DFT results

SnSTe in F-43m, on the lattice of ReSTe | vdW-DF3-opt2 | density of states within about 0.4 eV of the Fermi level 0.315 states/eV per atom
ScTa2In4 in I4/mmm | r2SCAN | theoretical band gap 0.00 eV
Sr2HfTiO6 in I4/m, +4.5% shear strain between [001] and [110] | HSE06 | mean distance to the nearest neighbour 2.097 Å | shortest distance from Sr to its first shell of neighbours 2.598 Å | longest distance from Sr to its first shell of neighbours 3.185 Å
FeCo3Si2 in C2/m, C2/m order with 47% unlike pairs | PET-OMat-S (machine-learned potential) (remark: doubtful) | volume 11.0 Å³ per atom
Sn2Cr3S8 in C2/m, on the lattice of Sn2Cr3Se8 | PBEsol | magnetic moment 0.59 μB per atom
NbSn2Se6 in C2/m, at 0.5 GPa | HSE06+D3(BJ) | density of states within about 0.2 eV of the Fermi level 0.117 states/eV per atom
calcium fluoride in Fm-3m, +0.5% uniaxial strain along [111] | r2SCAN | hole mass (harmonic mean over directions) 2.003 m_e | energy relative to the unstrained cell 0.098 meV/atom | uniaxial stress, positive in tension 0.463 GPa
Mn2Ir2Co2GaSi in P-4m2, +1.5% biaxial strain in the (001) plane | HISS | density of states within about 0.2 eV of the Fermi level 0.339 states/eV per atom | spin polarisation near the Fermi level -17.98 % | largest spin moment on one atom 4.064 μB | energy relative to the unstrained cell 4.317 meV/atom | mean in-plane stress, positive in tension 3.288 GPa
Mg2Cd3S3Se2 in Imm2, +1% uniaxial strain along [001], other dimensions held | PBEsol | hole mass (harmonic mean over directions) 0.427 m_e | energy relative to the unstrained cell 0.351 meV/atom | uniaxial stress, positive in tension 0.640 GPa
RbBaCl3 in P4/mbm | HSE06 | formation energy -2.41 eV per atom
Ti4TaCrSi4 in P3m1 | r2SCAN | theoretical band gap 0.00 eV
TaRuFeAl in F-43m | PBEsol | lowest optical phonon at the zone centre (negative if imaginary) 190.3 cm⁻¹
Y2Zr6SO in Fm-3m | PBEsol | density of states within about 0.2 eV of the Fermi level 0.726 states/eV per atom
Pt3Al in Pm-3m, +1% biaxial strain in the (111) plane | v2-sregTM | density of states within about 0.2 eV of the Fermi level 0.686 states/eV per atom | mean Fermi velocity 3.798 10⁵ m/s
IrPtAg2Al4 in P4mm, +3% uniaxial strain along [100] | HSE06 | theoretical band gap 0.00 eV
ordered PtIn0.75Al0.25 in I4/mmm | PBEsol | formation energy -0.50 eV per atom